Calculated properties

[r2SCAN+SOC] hexagonal Cu3Pd2Ba [P6/mmm], neutral barium self-interstitial (Ba_{i}), 36-atom cell: density of states within about 0.4 eV of the Fermi level = 0.308 states/eV per atom
[DFT-LDA] CsCl-type GaCo, rhodium incorporated on the gallium sublattice (Rh_{Ga}), 1 in 16: density of states within about 0.4 eV of the Fermi level = 0.739 states/eV per atom
[HSE06 hybrid DFT] rhombohedral Ga4RhRu2Sc [R-3m], tin incorporated on the gallium sublattice (Sn_{Ga}) (next to 6 Ga, 1 Rh, 4 Ru and 3 Sc), 1 in 16: density of states within about 0.4 eV of the Fermi level = 0.233 states/eV per atom
[HSE06 hybrid DFT] cubic W [Im-3m], substitutional zirconium impurity (Zr_{W}), 1 in 32: density of states within about 0.4 eV of the Fermi level = 0.294 states/eV per atom
[HSE06 hybrid DFT] monoclinic Ni7Co5Fe4 [P2/m], neutral iron-on-nickel antisite (Fe_{Ni}) (site 4 of 4), 32-atom cell: density of states within about 0.4 eV of the Fermi level = 0.264 states/eV per atom, spin polarisation near the Fermi level = -22.98 %, net spin moment of the cell = 56.4 μB, largest spin moment on one atom = 3.332 μB
[DFT (PBEsol)] CrB-type TaB, vanadium incorporated on the tantalum sublattice, 1 in 14: density of states within about 0.4 eV of the Fermi level = 0.224 states/eV per atom
[r2SCAN+SOC] ZrCuGaGe [P4/nmm], neutral H interstitial, 32-atom cell: density of states within about 0.4 eV of the Fermi level = 0.425 states/eV per atom
[SOGGA] orthorhombic Fe3O4 [Amm2]: density of states within about 0.4 eV of the Fermi level = 0.620 states/eV per atom, largest spin moment on one atom = 3.602 μB [measured: Fe3O4 (Fd-3m): ordered moment 4 μB (powder, for Fe, 298 K, A (tetrahedral) site, room temperature uncertain)]
[r2SCAN meta-GGA] CoPdO2 delafossite, lutetium incorporated on the palladium sublattice (Lu_{Pd}), 1 in 7: density of states within about 0.4 eV of the Fermi level = 0.214 states/eV per atom
[r2SCAN+SOC] Sr2CaIr [Pnma]: density of states within about 0.4 eV of the Fermi level = 0.536 states/eV per atom
[rev-vdW-DF2] ζ′-SnAu5, indium incorporated on the tin sublattice (In_{Sn}), 1 in 4: density of states within about 0.4 eV of the Fermi level = 0.289 states/eV per atom
[r2SCAN meta-GGA] orthorhombic Nb2TiGe6 [C222], neutral germanium-site vacancy (V_{Ge}) (next to 5 Ge, 4 Nb and 1 Ti), 36-atom cell: density of states within about 0.4 eV of the Fermi level = 0.372 states/eV per atom
[HSE06 hybrid DFT] tetragonal ZnLa2O2 [I4/mmm], neutral oxygen-site vacancy (V_{O}), 25-atom cell: density of states within about 0.4 eV of the Fermi level = 0.457 states/eV per atom
[r2SCAN meta-GGA] tetragonal Ga3PtZr4 [P4/mmm]: density of states within about 0.4 eV of the Fermi level = 0.628 states/eV per atom
[r2SCAN+rVV10] hexagonal Ni5Ca [P6/mmm], neutral hydrogen in an interstitial position (H_{i}), 36-atom cell: density of states within about 0.4 eV of the Fermi level = 0.986 states/eV per atom, spin polarisation near the Fermi level = -62.64 %, net spin moment of the cell = 14.66 μB, largest spin moment on one atom = 0.613 μB
[rVV10] monoclinic Ni5Ta2 [C2/c], neutral tantalum self-interstitial (Ta_{i}), 28-atom cell: density of states within about 0.4 eV of the Fermi level = 0.692 states/eV per atom